Pu4NaBr10 (space group I4/m, #87) by r2SCAN+rVV10 → Pu-projected spin moment magnitude from a calculation with spin-orbit coupling 5.30 μ_B, net μ_spin (SOC) 22.49 μB per formula unit